Simulation summary

- intermetallic Co5Al4Sn (space group P4/mmm): MACE-MPA-0 (machine-learned potential) (remark: without LO-TO splitting) highest Γ-point phonon frequency 363 1/cm
- intermetallic TiPd2 (space group I4/mmm): PET-MAD-S 1.6 (machine-learned potential) (remark: without LO-TO splitting) highest Γ-point phonon frequency 216 1/cm